DFT results

Q: What does r2SCAN give for CoCu (R-3m) (remark: the magnetic order is undecided)?
A: The net spin moment is 0.00 μB/atom.

Q: What does r2SCAN give for a Zr2NiCu(10-1) slab (P2_1/m) (spin polarization neglected)?
A: The surface energy per unit area is 1.59 J/m².

Task: estimate the r2SCAN result for the neutral oxygen vacancy in spinel Cu2GeO4 (I4_1/amd) (oxygen chemical potential at its upper limit).
Answer: E_form 3.53 eV

Task: estimate the r2SCAN+rVV10 result for a Mg4Al(001) slab (Immm).
Answer: surface energy per unit area 0.87 J/m²

Q: What does r2SCAN+rVV10 give for Gd2Zr2O7 (Fd-3m)?
A: The net spin moment is 0.00 μB/atom.

Task: estimate the r2SCAN+rVV10 result for Sc3InS6 (C2/c).
Answer: shear elastic modulus 39 GPa and tensile modulus 96 GPa

Task: estimate the r2SCAN+rVV10 result for a Ge3SbTe6(40-3) slab (P2_1/m).
Answer: surface energy per unit area 0.30 J/m²

Q: What does r2SCAN+rVV10, for its lowest face give for Y2PS (R-3m)?
A: The surface energy γ is 0.94 J/m² and the work function Φ is 2.74 eV.

Q: What does r2SCAN give for the (001) surface of Er2FeGa8 (P4/mmm)?
A: The surface energy per unit area is 1.16 J/m².

Q: What does r2SCAN give for Ca5Ir (Pnma)?
A: The E_form is -0.24 eV per atom.

Task: estimate the r2SCAN result for Sc4Pt2GeAs (Pm).
Answer: E_form -1.23 eV per atom

Q: What does r2SCAN give for a FePd4(001) slab (I4/m)?
A: The surface energy per unit area is 1.75 J/m².

Q: What does r2SCAN+rVV10 give for the neutral silver vacancy in AgCuZnSiTe4 (I-4)?
A: The net moment change per monovacancy (ΔM_vac) is 0.00 Bohr magnetons.

Q: What does r2SCAN+rVV10 give for Sc3PN (Cmcm)?
A: The calculated bandgap is 0.00 eV.

Task: estimate the r2SCAN+rVV10 result for a Pd3S8(10-10) slab (R-3).
Answer: surface energy per unit area 0.71 J/m²

Q: What does HSE06 give for Ti3Sn7O20 (Cmmm)?
A: The E_form is -2.11 eV per atom.

Q: What does r2SCAN give for the neutral nitrogen vacancy in SrCaN (R3m) (nitrogen chemical potential at its upper limit)?
A: The E_form is 2.55 eV.

Task: estimate the r2SCAN+rVV10 result for La2Rh2In (P4/mbm).
Answer: net spin moment 0.00 μB/atom

Task: estimate the r2SCAN result for a Ti3O4F(110) slab (C2/m).
Answer: surface energy per unit area 0.78 J/m²

Task: estimate the HSE06 result for Sr2AgO2Cl (R-3m).
Answer: calculated bandgap 4.21 eV

Q: What does r2SCAN+rVV10 give for CsGdZnTe3 (Cmcm)?
A: The energy separation to the next conduction band at the CBM is 0.12 eV, the smallest separation ΔE_min to the next band for near-edge hole states is 0.15 eV, the hole effective mass in the lightest direction is 0.19 m₀, the highest hole effective mass in any crystal direction is 2.67 m₀, the absolute VBM offset between spin channels is 0.00 eV and the splitting between the top two valence bands at the VBM is 0.21 eV.

Task: estimate the HSE06 result for Sc2GeO5 (C2/c).
Answer: E_form -3.02 eV per atom

Q: What does vdW-DF-cx give for AlGeSe (R-3m)?
A: The net spin moment is 0.00 μB/atom.

Task: estimate the r2SCAN+rVV10 result for HgTl6 (R-3).
Answer: E_form 0.01 eV per atom